First-principles data

YPt2Pb (P6_3/mmc, hexagonal) by r2SCAN+rVV10 -> net magnetization 0.00 μB per atom